Computed values

| Compound | Symmetry | System | Functional | Remark | Result | lab value |
|---|---|---|---|---|---|---|
| Cs2Ta2Se3S3 | P3m1 | m/n superlattice, m = 1, n = 1 | PET-OMat-S (machine-learned potential) | - | average volume per atom 32 Å³ per atom | - |
| Sb2SeTe2 | - | sheet, bilayer, parallel stacking, Se above subsurface Te | HSE | doubtful | electron affinity χ 4.0 eV | - |
| MoWAl2N4 | P3m1 | m/n superlattice, m = 2, n = 2 | GGA-PBEsol | - | average volume per atom 11 Å³ per atom | - |
| fcc Sn | - | - | GGA-PBE | - | crystal density 7.066 g/cm3; ⟨dNN⟩ 3.404 angstrom; a-axis lattice constant 4.814 angstrom; average bond length from Sn to its 12 closest atoms 3.404 angstrom | Sn (white tin (β, body-centred tetragonal), I41/amd): density = 7.3 g/cm³ |